Calculated properties

ordered In0.2Ga0.2Al0.6Sb (space group No. 44); DFT-HSE06; energy of formation: -0.26 eV/atom
RuPd3Si2Ge2 (space group No. 6); DFT-r2SCAN; energy of formation: -0.46 eV/atom
molybdenum monoboride (MoB) (space group No. 62); SevenNet-0 (machine-learned potential); energy of formation: -0.61 eV/atom; vs observed: MoB (phase not stated): formation enthalpy = -21 kcal/mol (298 K)
ordered Mg0.25Zn0.75S0.25Se0.75 (space group No. 8); MS1 (remark: doubtful: it includes the strain energy of another functional's geometry); energy of formation: -0.88 eV/atom
L12 VPd3; OFR2 (remark: doubtful: it includes the strain energy of another functional's geometry); energy of formation: -0.24 eV/atom
Hf2SnS5Se (space group No. 8), freestanding sheet, 1 layer; r2SCAN+D3(BJ); energy of formation: -1.30 eV/atom
BiSbSeTe2 (space group No. 8), freestanding sheet, 1 layer; rev-vdW-DF2; energy of formation: -0.14 eV/atom
Mg2PdAl (space group No. 194); vdW-DF-C09 (remark: doubtful: it includes the strain energy of another functional's geometry); energy of formation: -0.47 eV/atom
Ta2Pd (space group Fmmm); DFT-PBEsol; energy of formation: -0.25 eV/atom
W2Mo4NbCrC8 (space group Cm); DFT-r2SCAN; energy of formation: -0.15 eV/atom
CuC3NH4I (space group P-1); PET-MAD-S 1.6+D3(BJ) (machine-learned potential); energy of formation: -0.15 eV/atom
InGa2Al3Sb4P2 (space group No. 1); DFT-r2SCAN; energy of formation: -0.30 eV/atom
Ga2Al8P4Sb5As (space group C2); MACE-MPA-0 (machine-learned potential); energy of formation: -0.30 eV/atom
Fe2S3N (space group No. 6); DFT (LDA) (remark: doubtful: it includes the strain energy of another functional's geometry); energy of formation: -0.53 eV/atom
Al6As5Se (space group No. 12); DFT-PBEsol; energy of formation: -0.32 eV/atom
CuNiZn2Ge (space group P2/m); MACE-MPA-0 (machine-learned potential); energy of formation: -0.11 eV/atom
GeSeTe (space group P3m1); rev-vdW-DF2; energy of formation: -0.03 eV/atom
MgY3Pd2CuAl2 (space group Amm2); DFT-r2SCAN; energy of formation: -0.71 eV/atom
RuCo2Ni2Al5 (space group No. 38); SOGGA (remark: doubtful: it includes the strain energy of another functional's geometry); energy of formation: -0.64 eV/atom
Zn2AgF5 (space group No. 63); DFT (LDA); energy of formation: -2.15 eV/atom
NbMoCuAl3 (space group P63mc); OFR2 (remark: doubtful: it includes the strain energy of another functional's geometry); energy of formation: -0.34 eV/atom
Y3Au3Ag3InGa2 (space group No. 44); DFT-r2SCAN; energy of formation: -0.55 eV/atom
Li6P2Te7Se (space group Pm); PET-OMat-S (machine-learned potential); energy of formation: -0.52 eV/atom
CoTi2S4 (space group No. 12); SevenNet-l3i5 (machine-learned potential); energy of formation: -1.16 eV/atom